Simulation summary

orthorhombic YSc3AlN5 (yttrium scandium aluminum nitride) (Imm2); r²SCAN; mean atomic volume 11.6 A^3/atom
monoclinic NaLi2Y3S6 (sodium lithium yttrium sulfide) (C2/m); GGA-PBEsol; calculated electronic band gap 1.94 eV
C6H6Br2As2O (P-1); r²SCAN+D3(BJ); mean atomic volume 14.9 A^3/atom
rhombohedral NiGeO3 (R32), ordered, space group R32, 75% unlike pairs; N12; largest atomic spin magnetic moment 1.503 μB
cubic Be-Fe compound Be5Fe (F-43m); GGA-PBEsol; mean atomic volume 8.1 A^3/atom
orthorhombic Hf4Zr2FeAs2 (hafnium zirconium iron arsenide) (Amm2); SOGGA; D(E) averaged from about 0.2 eV below to about 0.2 eV above E_F 0.860 states/eV per atom
tetragonal Co-Cu-Pd-Ni compound Co3Cu2Pd2Ni (P-4m2), with the lattice vectors of Co3Pt2Pd2Ni; v2-sregTM; D(E) averaged from about 0.2 eV below to about 0.2 eV above E_F 0.982 states/eV per atom; DOS spin polarization near E_F -67.42 %; largest atomic spin magnetic moment 2.005 μB
monoclinic Ni-Cu compound Ni2Cu5 (C2/c), with the lattice vectors of Pd2Cu5; r²SCAN; D(E) averaged from about 0.4 eV below to about 0.4 eV above E_F 0.830 states/eV per atom
cubic MoAu3Te4 (molybdenum gold telluride) (P-43m); mBEEF; mean atomic volume 30.7 A^3/atom
tetragonal RhPdAs (rhodium palladium arsenide) (P4/nmm); LDA; D(E) averaged from about 0.2 eV below to about 0.2 eV above E_F 0.143 states/eV per atom
cubic B4As3N (P-43m); GGA-PBEsol; H_V (empirical estimate) 22.36 GPa; polycrystalline longitudinal sound velocity 8.460 km s⁻¹; aggregate shear-wave velocity V_S 5.375 km s⁻¹; Debye temperature Θ_D from the average sound velocity 781.4 K
tetragonal CSe2 (P4_2/mnm), under an applied pressure of 1.5 GPa; rev-vdW-DF2 (remark: doubtful); hole effective mass (harmonic mean over directions) 0.617 m0